DFT results

Compound & Space group & Case & Theory & Remark & Substitutional energy [eV] \\
\hline
TaMoS₃Te & P2/m & Sb on the Mo site, 1 in every 4 substituted & PET-MAD-S 1.6 (machine-learned potential) & doubtful: it includes the strain energy of another functional's geometry & 3.48 \\
TiCr₂ & Fd3̄m & Co on the Ti site, 1 in every 8 substituted & r2SCAN & - & 1.68 \\
Nb2CSSe & P3m1 & Si substituting for C, 1 in 7 & r2SCAN+D3(BJ) & - & 2.23 \\
Zr₃NbN₄ & R3̄m & Ta on the Nb site, 1 in every 4 substituted & HSE06 & - & 0.07 \\
stannite Cu₂CdGeSe₄ & I4̄2m & As on the Se site, 1 in every 16 substituted & HSE06 & doubtful: it includes the strain energy of another functional's geometry & 1.51 \\
Au₂Cu₃ & P4/m & Ag on the Au site, 1 in every 12 substituted & r2SCAN+rVV10 & doubtful: it includes the strain energy of another functional's geometry & 0.32 \\
BiInMn₂O₆ & R3 & As on the Bi site, 1 in every 4 substituted & HSE06 & - & 1.05 \\
Sc₂InAl₃N₆ & P3̄m1 & Si on the Al site (site 2 of 2), 1 in every 12 substituted & r2SCAN & - & 2.38 \\